DFT results

Cd2PI in I-42d, (101) surface by r²SCAN+rVV10 => E_surf 0.40 J m⁻²
TaNbSi4P8 in Pm, (001) surface by r²SCAN+D4 => E_surf 0.14 J m⁻²
CuBS in R3m, rhombohedral by r²SCAN+D4 => bulk elastic modulus 115 GPa
HfNiGe in F-43m by r²SCAN with the gap of HSE06, with independent particles => film k at 365 nm 1.97, 365 nm refractive index (RI) of the film 4.21
V2Si2O7 in P-31m, trigonal, temperature: 300 by r²SCAN+U (remark: without scattering by spins) => largest eigenvalue of κ_lat (r2SCAN+U, phonon BTE, T = 300 K) 35.17 W/mK, average lattice thermal conductivity of the isotopically pure crystal at 300 K (BTE, r2SCAN+U) 31.06 W/mK, lattice thermal conductivity along the a axis at 300 K from the Boltzmann transport equation with r2SCAN+U 35.17 W/mK, lattice thermal conductivity along the b axis at 300 K (BTE, r2SCAN+U) 35.17 W/mK, phonon thermal conductivity in the c direction at 300 K from the BTE with r2SCAN+U force constants 22.60 W/mK
CdIn7Ga2ON9 in Pmc21, orthorhombic by r²SCAN with the gap of HSE06, with independent particles => film k at 193 nm 1.18, 193 nm refractive index (RI) of the film 2.24
In6Te5 in R-3m, rhombohedral, spin-orbit: if heavy by Eliashberg theory (on r²SCAN's linear response, with PBEsol's spin-orbit correction) => clean-limit coherence length (r2SCAN, with any SOC correction) 164 nm, relative spread of the superconducting gap over the Fermi surface (r2SCAN, with any SOC correction) 32 %, product λ⟨ω²⟩ of EPC constant and mean square phonon frequency in r2SCAN, with any SOC correction 52 meV²
Rb2TlCdGaSe4 in P212121 by r2SCAN meta-GGA => volume per atom 32.1 Å³/atom
Li2BaIr in Cmcm, orthorhombic by optB86b-vdW => total magnetic moment per atom 0.00 Bohr magnetons per atom
MnNiAs in Pnma, orthorhombic by r2SCAN meta-GGA => total magnetic moment per atom 1.33 Bohr magnetons per atom
ordered Hf0.5Ti2.5Te in P-4m2, tetragonal, (111) face by r²SCAN+rVV10 => work function Φ 3.56 eV
TaPt2 in Cmcm, orthorhombic by anisotropic Eliashberg theory in r²SCAN => Tc (anisotropic Eliashberg, r2SCAN) 0.3 K
MoTcN in P4/nmm by DFT (PBEsol) => heat of formation -0.28 eV/atom
ZnSiO3 in Pnma by r2SCAN meta-GGA => bulk elastic modulus 277 GPa [measured: ZnSiO3 (ilmenite): bulk modulus 216 GPa (K' assumed 4, static compression XRD)]
CsGaS2-mC16 by HSE06 hybrid DFT => calculated band-gap energy 4.42 eV
Na7CN2 in C2/m by r2SCAN meta-GGA => heat of formation -0.27 eV/atom
Ta2WB4 in Imm2 by DFT (PBEsol) => heat of formation -0.69 eV/atom
NbO2 in P21/c by r2SCAN meta-GGA => bulk elastic modulus 229 GPa [measured: NbO2 (phase not stated): bulk modulus 236 GPa (298 K, adiabatic)]
Y2TeS2 in Immm, orthorhombic by r²SCAN+rVV10 => bulk elastic modulus 52 GPa
BaTaN2 in P4/nmm, tetragonal by DFT (PBEsol) => mass per unit volume 8.60 g/cm³, E_hull (compound itself excluded from the hull) 121 meV atom⁻¹, N(EF) 0.57 per eV per atom
Ca2MgN2 in P21/c by r2SCAN meta-GGA => heat of formation -0.91 eV/atom
TiV2O6 in Amm2, orthorhombic by r²SCAN+U => lowest optical phonon frequency at Γ 87 cm^-1
rhombohedral molybdenum(IV) sulfide, carriers: holes by PBEsol, with HSE06's band energies => percentage of hole resistivity due to acoustic phonon scattering (rounded to the nearest 5%) 75 %, m*_DOS,h (HSE06 bands) 0.61 mₑ
Cs3InSb2 in Immm by r²SCAN+rVV10 => total magnetic moment per atom 0.00 Bohr magnetons per atom
zinc(II) sulfide in P42/mnm, tetragonal, wavelength: 193 by HSE06 with independent particles => absorption coefficient α at λ = 193 nm from the HSE06 band structure 90.53 per μm, independent-particle optical dielectric constant from the HSE06 band structure 4.75, Abbe value based on the HSE06 electronic structure 20.1 [measured: ZnS (cubic, F-43m): electronic permittivity 5.13]
Ba3CaMg5Bi6 in P31m, trigonal, (10-10) face by r2SCAN meta-GGA => E_surf 0.54 J m⁻²
YAuTe2 in P-421m, tetragonal, temperature: 600, bands: hse06, carriers: holes, doping: 19 by strained cells' stresses (r²SCAN) => longitudinal modulus M passed to AMSET 77 GPa
CeHfTaO6 in P312, trigonal, temperature: 300 by Boltzmann equation in r²SCAN => mean relative phonon linewidth at 300 K (BTE, r2SCAN) 2.12 %, r2SCAN BTE coherent share of κ_lat at 300 K 4.73 %
BiTiTaO6 in Pna21, orthorhombic by r²SCANh => heat of formation -2.72 eV/atom
Rh4Pd4Ge in I4/mmm by r2SCAN meta-GGA => mass per unit volume 11.72 g/cm³, E_hull (compound itself excluded from the hull) 151 meV atom⁻¹, N(EF) 1.19 per eV per atom
Na7BiMg2HgTeO12 in C2, monoclinic by r2SCAN meta-GGA => mass per unit volume 5.41 g/cm³, E_hull (compound itself excluded from the hull) 45 meV atom⁻¹, cohesion energy 3.80 eV/atom
Lu2Be2CoGaO8 in P21/c, monoclinic by HSE06 hybrid DFT => calculated minimum vertical gap between the valence and conduction bands 4.65 eV, calculated electronic band gap Eg with SOC included 4.41 eV